compound  system  method  remark  result
amorphous In-Ga oxide (In:Ga = 1:5)  Ga atom (bonded to 4 O; 3.31 Å from the defect) at interstitial H (charge +1; as a hydroxyl; nearest metals Ga at 2.4 Å, Ga at 2.5 Å, In at 2.5 Å, Ga at 2.7 Å and Ga at 3.3 Å)  DFT-r2SCAN  such values missed their lab check; a learned potential made the glass  quadrupole coupling C_Q of ⁷¹Ga 16.4 MHz; field-gradient asymmetry η 0.35
non-crystalline In–Ga–Zn oxide with [In]:[Ga]:[Zn] = 1:4:1  Ga atom (bonded to 5 O; to 4 O without the defect; 2.39 Å from the defect) at an O vacancy holding two H (charge +2; as one H on metal and a hydroxyl; the missing O was bonded to 2 Ga and 1 Zn; nearest metals Ga at 1.8 Å, Ga at 1.9 Å, Zn at 2.6 Å, Ga at 2.9 Å and Ga at 3.7 Å)  HSE06 on r²SCAN geometries  such values missed their lab check; a learned potential made the glass  quadrupole coupling C_Q of ⁷¹Ga -23.5 MHz
gallium zinc oxide (amorphous, 2 Ga per 1 Zn)  Ga atom (bonded to 4 O; 3.88 Å from the defect) at interstitial H (charge +1; as a hydroxyl; nearest metals Ga at 2.3 Å, Ga at 2.6 Å, Ga at 2.7 Å, Ga at 3.1 Å and Ga at 3.3 Å)  DFT-r2SCAN  such values missed their lab check; a learned potential made the glass; includes a lasting rearrangement of the glass  quadrupole coupling C_Q of ⁷¹Ga 11.1 MHz; field-gradient asymmetry η 0.61
indium gallium oxide (amorphous, 1 In per 2 Ga)  Ga atom (bonded to 4 O at 1.81 to 1.89 Å), quenched, defect-free, sample ID 4  r²SCAN with semicore states  such values missed their lab check; a learned potential made the glass  quadrupole coupling C_Q of ⁷¹Ga -13.2 MHz